Calculated properties

We ran hybrid DFT (HSE06) on Na2UO3 (space group C2/m) and found that its largest spin moment on one atom is 2.017 μB.
We ran PET-OMAD-S (machine-learned potential) on Cd4Sn2S3Te3 (space group P3m1, trigonal) (remark: without LO-TO splitting) and found that its highest zone-center phonon frequency is 218 cm-1.